Calculations on an H atom (neighbours Zn at 1.66 Å (which has 3 O), Zn at 1.76 Å (4 O); nearest O at 2.66 and 2.73 Å) at an O vacancy holding one H (charge -1; as H on metal; the missing O was bonded to 1 In, 1 Ga and 1 Zn; nearest metals In at 1.7 Å, Ga at 1.8 Å, Zn at 2.1 Å, Zn at 2.8 Å and Ga at 3.1 Å) in InGaZnO<sub>4</sub> (amorphous, quench rate = 3 K/ps) with r2SCAN meta-GGA (remark: such values missed their lab check, which had only other elements; a learned potential made the glass; metals trap two of the electrons, and in HSE06 such forms are almost never as stable as charge +1) yield a quadrupole coupling C_Q of ²H of -0.040 MHz and a field-gradient asymmetry η of 0.79.